crystal	symmetry	method	static dielectric constant ε0
BeSe	P-3m1	r2SCAN and r2SCAN+rVV10	6.4
PtIn6Ga2O8	Fm-3m	r2SCAN meta-GGA	14.6
CaFNSr	R3m	r2SCAN meta-GGA	16.6
LiNbO2	R3m	r2SCAN meta-GGA	14.8
Tl2PtCl6	Fm-3m	r2SCAN and r2SCAN+rVV10	12.7
ordered In0.75Al0.25P	P-43m	r2SCAN meta-GGA	11.7
ordered AgCd0.5Zn1.5GaS4	P1	r2SCAN meta-GGA	8.8
BiCuF6	R-3	r2SCAN and HSE06	11.3